Calculated properties

Task: estimate the r2SCAN+rVV10 result for F₂ on clean Ti(0001) (coverage 0.84 per nm², reacted: split into 2 × F (on Ti), 1 F-F bond opened) (remark: the slab's magnetism is unchecked; the slab's magnetism is probably much exaggerated).
Answer: adsorbate-induced work function change -0.04 eV and absolute value of the Hirshfeld magnetic moment on the adsorbate 0.12 Bohr magnetons

Task: estimate the r2SCAN+rVV10 result for H2S adsorbed on bare Al(111) (coverage 0.91 per nm², intact).
Answer: adsorbate-induced work function change -0.45 eV

Task: estimate the rev-vdW-DF2 result for Ti(CH₃CH(CH₃)O) bound to the mixed Si–Ti termination of Ti₅Si₃(0001) (remark: the program warned about an electronic state).
Answer: adsorption-induced work function change at a coverage of one adsorbate per 1.44 nm² -0.71 eV and highest harmonic vibrational frequency of the adsorbate 3016 cm^-1

Q: What does rev-vdW-DF2 give for Al(C2H5)(MeCp) adsorbed on Al/Sc-terminated Al3Sc(111)?
A: The adsorption-induced work function change at a coverage of one adsorbate per 1.16 nm² is -0.53 eV and the highest harmonic vibrational frequency of the adsorbate is 3117 cm^-1.